According to DFT (PBEsol), Sc2Al (space group P6_3/mmc) has an enthalpy of formation of -0.35 eV/atom. According to optB88-vdW, a neutral vacancy on the Na sublattice in NaCdSb (space group Pnma) (24-atom supercell) has a theoretical energy gap between occupied and unoccupied states of 0.000 eV. At the DFT (PBEsol) level, a Sn atom occupying an Al lattice site (site 2 of 2) in GaAlAs2 (space group P3m1) (1-in-8 replacement) shows a cell length a of 4.038 Å, a lattice constant c of 13.18 Å, an average nearest-neighbor distance at the 4-coordinate dopant site of 2.636 Å and a per-atom volume change ΔV/V0 of 2.053 %. According to PBE0@PBE, a sheet of In2SeS (space group C2/m) (2 layers) has an electron affinity χ of 3.36 eV.